Computed values

Formula, Space group, System, Method, Remark, Result
ScBi2SeS3Cl, Cm, -, GGA-PBEsol, -, directional harmonic mean hole mass ⟨1/m_h*⟩⁻¹ 0.628 mₑ; alloy formation enthalpy from the C2/m parent compounds ScBi2S4Cl and ScBi2Se4Cl -1.001 meV atom⁻¹
Ge6SnSe8, R-3, "free-standing 2D crystal, layer count 1", r²SCAN+rVV10, -, directional harmonic mean hole mass ⟨1/m_h*⟩⁻¹ 0.530 mₑ
Pb2MgN6Ge6O6, R-3, -, GGA-PBEsol, -, directional harmonic mean hole mass ⟨1/m_h*⟩⁻¹ 3.069 mₑ
RbK3Sn2I12, P1, -, GGA-PBEsol, doubtful, directional harmonic mean hole mass ⟨1/m_h*⟩⁻¹ 1.666 mₑ